DFT results

When silver-site palladium (next to 5 Ag and 7 Pt) in Pt₇Ag₅ (space group P2/m) (on 1 of 10 sublattice sites) is calculated with r2SCAN, the electronic DOS in a window of about ±0.4 eV centered on the Fermi energy is 0.821 states/eV per atom. We ran LDA on 4Hb-tantalum diselenide and found that its electronic DOS in a window of about ±0.4 eV centered on the Fermi energy is 0.533 states/eV per atom. When Ge₁₀SiC (space group Cm) is calculated with MS1, the electronic DOS in a window of about ±0.4 eV centered on the Fermi energy is 0.076 states/eV per atom. We ran OFR2 on Y₂CuGeBi (space group P6₃/mmc) and found that its electronic DOS in a window of about ±0.4 eV centered on the Fermi energy is 0.248 states/eV per atom.